Computed values

ordered Sn0.5Si0.125Ge0.375 in Pm, neutral germanium-site vacancy (next to 1 Si and 3 Sn), calculated in a cell of 32 atoms by AM05 => computed gap between the highest occupied and lowest unoccupied levels 0.000 eV
AuGeP2 in I-42d, (110) surface, 3.9 Å film by r2SCAN meta-GGA => surface energy γ 0.64 J/m²
Sn4Rh in Ccce, (110) face, 11.1 Å thick film by r2SCAN+SOC (remark: doubtful: it includes the strain energy of another functional's geometry) => surface energy γ 0.71 J/m²
MgV4GaC2 in P-6m2, (11-20) surface, 5.8 Å film by r2SCAN+D3(BJ)-ATM => DOS within ~0.2 eV of E_F 0.678 states/eV per atom
CuAgCa4N2 in Amm2, (110) face, 4.3 Å thick film by r2SCAN meta-GGA => computed bandgap 0.00 eV
Ba2As in Fm-3m by GGA-PBEsol => DOS within ~0.2 eV of E_F 0.818 states/eV per atom, average Fermi velocity 3.437 10⁵ m/s
Sn3Np in P4/mmm by GGA-PBEsol => cell length a 4.589 angstrom, lattice parameter c 4.528 angstrom
Cu2BeBr4 in I-42m, (100) face, 14.0 Å thick film by r2SCAN meta-GGA => surface energy γ 0.15 J/m²
ScRbTe2 in R-3m, (11-20) face, 8.5 Å thick film by GGA-PBEsol => EA 3.05 eV
Sb4Te3 in R-3m, substitutional iron on the antimony site (site 2 of 4), site fraction 1/32 by HSE06 hybrid DFT (remark: doubtful: the moment doesn't fit the electron count, so bands are partly filled on this k-mesh) => computed gap between the highest occupied and lowest unoccupied levels 0.000 eV, total magnetic moment per cell 4.5 μB, highest spin moment of any atom 3.590 μB
Heusler AlRu2Nb, substitutional zinc on the ruthenium site, site fraction 1/16 by HSE12s => DOS within ~0.4 eV of E_F 0.073 states/eV per atom
RuCaSrH6 in F-43m by DFT-LDA => m_e* 0.66 m₀